First-principles data

r2SCAN gives TiSi3C4 (Amm2) a longest distance from C to its first shell of neighbours of 2.015 Å.
HSE06 predicts that CN (#58) ((010)-plane biaxial strain: -4.5%) has a longest distance from C to its first shell of neighbours of 1.589 Å and a strain normal to the (010) plane of 2.813 %.
r2SCAN predicts that Ta6C5 (#12) ((001)-plane biaxial strain: -1%) has a longest distance from C to its first shell of neighbours of 2.241 Å and a strain normal to the (001) plane of 0.742 %.
r2SCAN predicts that Ge5Si2C (#35) (external pressure of 12 GPa) has a longest distance from C to its first shell of neighbours of 2.046 Å and a change in volume of -9.705 %.
r2SCAN gives AgC2N3 (Pnma) (-2% uniaxial strain along [001]) a longest distance from C to its first shell of neighbours of 1.288 Å and a mean transverse strain of 0.655 %.